First-principles data

| formula | case | method | remark | result |
|---|---|---|---|---|
| a bilayer of WSSe (Se-W-S from the bottom) on MoSe2 sliding from AbA BcB to AbA CaC stacking | sites lettered from the bottom, anions in capitals, strained to a common lattice | optB86b-vdW | not checked against measurements; sensitive to the choice of valence shells | layer-layer binding energy in the AbA CaC registry 24.70 meV Å⁻²; barrier height ΔE for sliding out of the AbA CaC registry 15.94 meV per unit cell; interlayer slip barrier per unit area from the AbA CaC-stacked structure 1.733 meV Å⁻²; sliding barrier (out of AbA BcB stacking) 14.41 meV per unit cell; peak shear stress between the layers on leaving the AbA CaC registry 460 MPa |
| bilayer of α-In2Se3-type Ga2S3 (fourfold side up) on α-In2Se3-type Ga2S3 (fourfold side down) sliding from AbBcA BcAaB to AbBcA CaBbC stacking | registry given bottom first, anions in caps | LDA | not checked against measurements; the LDA lacks long-range dispersion | interlayer binding energy (in AbBcA BcAaB stacking) 9.60 meV/Å² |
| a 5-layer stack of MoS2 in AbA CaC AcA CbC BcB stacking | sites lettered from the bottom, anions in capitals | LDA | not checked against measurements; the LDA lacks long-range dispersion | interlayer binding energy per interface 12.72 meV Å⁻² |
| stack of MoSe2, WSe2 and WSe2 (bottom to top) in AbA BcB CbC stacking | registry given bottom first, anions in caps, strained to a shared lattice constant a | LDA | not checked against measurements; the LDA lacks long-range dispersion | interlayer binding energy per interface 13.04 meV Å⁻² |
| bilayer of α-In2Se3-type Ga2Se3 (fourfold side down) on α-In2Se3-type Ga2Se3 (fourfold side up) sliding from AcBbA BcCaB to AcBbA CaAbC stacking | registry given bottom first, anions in caps | rev-vdW-DF2 | not checked against measurements; sensitive to the choice of valence shells | interlayer binding energy per unit area 15.85 meV Å⁻²; peak interlayer shear stress τ_max 280 MPa |
| parallel-aligned WS2 bilayer undergoing in-plane interlayer translation from AbA BcB to AbA CaC registry | +4% in-plane biaxial strain, sites labeled bottom to top, uppercase for anions and lowercase for cations | optB86b-vdW | not checked against measurements; sensitive to the choice of valence shells | interlayer binding energy per unit area 24.16 meV Å⁻²; energy barrier for interlayer sliding 16.94 meV per unit cell; energy barrier per unit area for interlayer sliding 1.802 meV Å⁻²; peak interlayer shear stress τ_max 480 MPa |
| an antiparallel bilayer of PtS2 on GaS sliding from AbbA BaC to AbbA CbA stacking | sites lettered from the bottom, anions in capitals, strained to a common lattice | optB86b-vdW | not checked against measurements; sensitive to the choice of valence shells | interlayer binding energy (in AbbA CbA stacking) 20.79 meV/Å²; sliding barrier (out of AbbA CbA stacking) 21.11 meV per unit cell; sliding barrier per area (out of AbbA CbA stacking) 1.916 meV/Å²; sliding barrier (out of AbbA BaC stacking) 12.52 meV per unit cell; peak interlayer shear stress (out of AbbA CbA stacking) 464 MPa |
| single-layer WS2 stacked on polar single-layer CuInP2Se6 | (2×2)/(1×1) heterostructure, polar layer lattice-matched by strain and polarized away from the WS2 on its Cu-free face | r²SCAN+rVV10 | not checked against measurements | interlayer binding energy per unit area 16.36 meV Å⁻²; vdW gap d_vdW (atomic plane to atomic plane) 3.420 Å; change in electrostatic potential from the vacuum below to the vacuum above -0.410 V; polar-layer-to-WS2 electron transfer per unit area 1.42 ×10¹² cm⁻² |
| monolayer of HfS2 atop a polar Ga2S3 monolayer isostructural with α-In2Se3 | 1×1/1×1 stacking, polar layer strained to match, polarization pointing toward HfS2 on its tetrahedral side | rev-vdW-DF2 | not checked against measurements | interlayer binding energy per unit area 17.73 meV Å⁻²; vdW gap d_vdW (atomic plane to atomic plane) 3.010 Å; change in electrostatic potential from the vacuum below to the vacuum above 1.368 V |
| 5L-WSe2 in the AbA BcB AbA BaB AcA configuration | registry given bottom first, anions in caps | r²SCAN+rVV10 | not checked against measurements | interlayer binding energy per interface 22.04 meV Å⁻²; electrostatic potential offset between vacuum plateaus (top minus bottom) -47.2 mV; 2D sheet polarization normal to the plane (positive toward the top) -0.418 pC/m |
| a bilayer of WSSe (Se-W-S from the bottom) on WSSe (S-W-Se from the bottom) sliding from AbA BcB to AbA CaC stacking | sites lettered from the bottom, anions in capitals | rev-vdW-DF2 | not checked against measurements; sensitive to the choice of valence shells | interlayer binding energy per unit area 22.15 meV Å⁻²; energy barrier for interlayer sliding 14.41 meV per unit cell; energy barrier per unit area for interlayer sliding 1.592 meV Å⁻²; peak interlayer shear stress τ_max 431 MPa |
| parallel-stacked bilayer H-MoTe2 sliding from AbA BcB to AbA CaC | registry given bottom first, anions in caps | LDA | not checked against measurements; the LDA lacks long-range dispersion | interlayer binding energy per unit area 13.69 meV Å⁻² |
| monolayer of PtSe2 atop a polar Ga2S3 monolayer isostructural with α-In2Se3 | 1×1-on-1×1 interface, polar layer strained to the common lattice, its dipole oriented away from the PtSe2 adjoining its hexacoordinate side | rev-vdW-DF2 | not checked against measurements | interlayer binding energy per unit area 19.87 meV Å⁻²; vdW gap d_vdW (atomic plane to atomic plane) 2.780 Å; change in electrostatic potential from the vacuum below to the vacuum above -1.245 V |
| 4-layer MoSe2 with AbA BcB CbC BcB stacking | registry given bottom first, anions in caps | LDA | not checked against measurements; the LDA lacks long-range dispersion | interlayer binding energy per interface 13.35 meV Å⁻² |
| 5-layer stack of BN in Ab Bc Ab Ba Ab stacking | registry given bottom first, anions in caps | r²SCAN+rVV10 | not checked against measurements | interlayer binding energy per interface 21.45 meV Å⁻²; electrostatic potential offset between vacuum plateaus (top minus bottom) -5.1 mV; 2D sheet polarization normal to the plane (positive toward the top) -0.045 pC/m |
| bilayer of H-WSTe (S-W-Te from the bottom) on WSe2 sliding from AbA BcB to AbA CaC stacking | registry given bottom first, anions in caps, strained to a shared lattice constant a | optB86b-vdW | not checked against measurements; sensitive to the choice of valence shells | interlayer binding energy (in AbA BcB stacking) 25.46 meV/Å²; sliding barrier (out of AbA BcB stacking) 21.03 meV per unit cell; sliding barrier per area (out of AbA BcB stacking) 2.204 meV/Å²; barrier height ΔE for sliding out of the AbA CaC registry 13.32 meV per unit cell; peak interlayer shear stress (out of AbA BcB stacking) 554 MPa |